Task: estimate the transition-state theory on ωB97M-V//r2SCAN+rVV10 result for the reaction O-H* + Ru(tmm)(CO)3 → O-Ru(CO)3(tmm·H)* (Ru(tmm)(CO)3 = tricarbonyl(trimethylenemethane)ruthenium) at a full inhibitor layer of butylphosphonic acid (bound by BuPO3H2 + OH* → PC4H10O3* + H2O; 3.3 per nm²), less one molecule per cell, on amorphous HfO₂ with 6.7 OH per 100 Å² of surface (1.19 nm² cell, gas at 10 Pa) (remark: not checked against measurements; from a constrained structure, not a true saddle; one patch of a glass that a learned potential made; the true top may be higher; with estimated vibrations).
Answer: Arrhenius activation energy of the reaction from the adsorbed state (250 °C) 1.32 eV, log10 of the rate constant of the reaction from the adsorbed state in s⁻¹ (250 °C) -0.8 and log10 of the forward rate per site in s⁻¹, ignoring the reverse reaction (250 °C) -6.8

Task: estimate the scalar-relativistic LDA result for an isolated S⁰–Ca⁰ atom pair (lowest electronic state found, head-on collision, by centre-of-mass energy) (remark: not checked against measurements).
Answer: distance of closest approach (at 1 eV) 1.683 Å, distance of closest approach (at 3 eV) 1.619 Å, distance of closest approach (at 10 eV) 1.458 Å, distance of closest approach (at 30 eV) 1.208 Å, distance of closest approach (at 100 eV) 0.946 Å and distance of closest approach (at 300 eV) 0.696 Å

Q: What does non-spin-polarized r2SCAN+rVV10//rev-vdW-DF2 in VASP give for the reaction Ti(N(CH3)2)Cl2* → Ti(N(CH3)2)Cl* + Cl* on TiN(100) (remark: the same calculation in rev-vdW-DF2 missed its lab check; these minima needn't be the lowest)?
A: The forward barrier from the local minimum just before the transition state is 0.857 eV and the reverse barrier from the local minimum just after the transition state is 0.290 eV.

Task: estimate the scalar-relativistic r2SCAN result for an isolated Rb⁰–Y⁰ atom pair (lowest electronic state found, spin-unrestricted).
Answer: expectation value of S² (1.3 Å apart) 1.01, expectation value of S² (1.4 Å apart) 1.01, expectation value of S² (1.5 Å apart) 1.01, expectation value of S² (1.6 Å apart) 2.14, expectation value of S² (1.8 Å apart) 2.01 and expectation value of S² (2 Å apart) 2.04

Task: estimate the PBE0-D3(BJ)//ωB97X-D3(BJ) result for the gas-phase dissociative ionization e⁻ + SiBr(OMe)3 → Si(OMe)3⁺ + Br + 2 e⁻ (remark: not checked against measurements).
Answer: thermochemical threshold energy at 0 K 10.51 eV

Q: What does transition-state theory on rev-vdW-DF2//r2SCAN+rVV10 give for butanoic acid adsorbed on amorphous SiO2 with 4.1 OH per nm² (1.45 nm² cell) (remark: not checked against measurements; one patch of a glass that a learned potential made; the slab has a lower form)?
A: The Arrhenius activation energy of molecular desorption (250 °C) is 1.15 eV, the log10 of the rate constant of molecular desorption in s⁻¹ (150 °C) is 4.9, the log10 of the rate constant of molecular desorption in s⁻¹ (250 °C) is 7.5, the log10 of the rate constant of molecular desorption in s⁻¹ (350 °C) is 9.3 and the log10 of the rate constant of molecular desorption in s⁻¹ (450 °C) is 10.5.

Q: What does HSE06 on r2SCAN geometries give for an In atom (bonded to 5 O; 3.67 Å from the defect) at an O vacancy holding one H (charge +1; as H on metal; the missing O was bonded to 2 Ga and 1 Zn; nearest metals Zn at 2.0 Å, Ga at 2.5 Å, Ga at 3.3 Å, In at 3.6 Å and In at 3.7 Å) in low-density amorphous InGaZnO₄ (4.75 g/cm³) (remark: such values missed their lab check, which had only other elements; a learned potential made the glass; includes a lasting rearrangement of the glass)?
A: The quadrupole coupling C_Q of ¹¹⁵In is 327 MHz.

Q: What does HSE06 on r2SCAN+rVV10 geometries give for an unsupported (100) nanosheet comprising 6 cationic layers of antipolar Pbca-ZrO₂ (indexed on a 10.1 × 5.3 × 5.1 Å cell, with 2 × (O added as a peroxide) on each face per 27 Å² cell) (remark: not checked against measurements; the k-mesh can miss a band edge)?
A: The ionisation energy (mean of both faces) is 8.77 eV, the electron affinity (mean of both faces) is 4.82 eV and the theoretical band gap (counting any surface states) is 3.95 eV.